First-principles data

r²SCAN gives a Zn atom (with a share of the trapped electrons; neighbours O at 1.94, 1.96 and 2.09 Å; nearest metal In at 2.66 Å; 1.96 Å from the defect) at an O vacancy (charge 0; the missing O was bonded to 1 In, 2 Ga and 1 Zn; nearest metals In at 1.6 Å, Zn at 2.0 Å, Ga at 2.3 Å, Ga at 2.5 Å and Ga at 2.8 Å) in glassy InGaZnO₄ (remark: such values missed their lab check; a learned potential made the glass) a quadrupole coupling C_Q of ⁶⁷Zn of 13.3 MHz and a field-gradient asymmetry η of 0.71.